{"formula": "CuRbF3", "case": "thin (100)-oriented layer, ≈12 Å thick, F → Cl substitution at the outermost F sites", "xc": "DFT (PBEsol)", "theoretical band gap [eV]": 0.00}